Q: What does RPBE on rescaled r2SCAN geometries give for a Cl_i center in trimolybdenum silicide [Pm-3n] (in 1 bar HCl + 1 bar H2, provided no compound precipitates) (remark: not checked against measurements)?
A: The common logarithm of the equilibrium Cl-to-host atom ratio in solid solution at 100 °C is -119.6, the common logarithm of the equilibrium Cl-to-host atom ratio in solid solution at 400 °C is -68.5 and the common logarithm of the equilibrium Cl-to-host atom ratio in solid solution at 800 °C is -44.7.

Q: What does RPBE on rescaled r2SCAN geometries give for interstitial Cl in Ti2AlC [P63/mmc] (under 1 bar of Cl2, if no compound forms) (remark: not checked against measurements)?
A: The common logarithm of the equilibrium Cl-to-host atom ratio in solid solution at 100 °C is -21.5, the common logarithm of the equilibrium Cl-to-host atom ratio in solid solution at 400 °C is -14.3 and the common logarithm of the equilibrium Cl-to-host atom ratio in solid solution at 800 °C is -10.8.

Task: estimate the DFT (r2SCAN) result for interstitial Cl in Mo2C [Pbcn] (under 1 bar of Cl2, if no compound forms) (remark: not checked against measurements; the lowest interstitial has a host atom off its site, which may take a high barrier to reach; in the undisturbed crystal it would dissolve less, bind to vacancies more strongly and perhaps move faster).
Answer: common logarithm of the equilibrium Cl-to-host atom ratio in solid solution at 100 °C -71.5, common logarithm of the equilibrium Cl-to-host atom ratio in solid solution at 400 °C -41.9 and common logarithm of the equilibrium Cl-to-host atom ratio in solid solution at 800 °C -28.1

Task: estimate the r2SCAN+rVV10 on rescaled r2SCAN geometries result for the Cl–vacancy complex in niobium [Im-3m] (equilibrium vacancies, 1 bar Cl2, compound formation excluded) (remark: not checked against measurements).
Answer: common logarithm of the equilibrium Cl-to-host atom ratio in solid solution at 100 °C -14.3, common logarithm of the equilibrium Cl-to-host atom ratio in solid solution at 400 °C -9.5 and common logarithm of the equilibrium Cl-to-host atom ratio in solid solution at 800 °C -7.1

Task: estimate the DFT (r2SCAN) result for a Cl_i center in TiAlN2 [I41/amd] (Cl kicks out one N and occupies its site, Cl2 partial pressure of 1 bar, neglecting compound formation) (remark: not checked against measurements; the small cell strains the interstitial, raising its energy).
Answer: common logarithm of the equilibrium Cl-to-host atom ratio in solid solution at 100 °C -106.9, common logarithm of the equilibrium Cl-to-host atom ratio in solid solution at 400 °C -61.3 and common logarithm of the equilibrium Cl-to-host atom ratio in solid solution at 800 °C -40.1